Calculated properties

* a single Au adatom at an A step (with a square microfacet) of Ag(111): transition-state theory on RPBE with r2SCAN+rVV10's prefactor (remark: the same calculation in r2SCAN+rVV10 missed its lab check on barriers; the prefactor is assumed, and may be tenfold off) exchange-mediated step-descent rate per path, 25 °C 7.4e+07 s⁻¹, exchange-mediated step-descent rate per path, 100 °C 5.1e+08 s⁻¹, exchange-mediated step-descent rate per path, 250 °C 4.7e+09 s⁻¹, exchange-mediated step-descent rate per path, 400 °C 1.6e+10 s⁻¹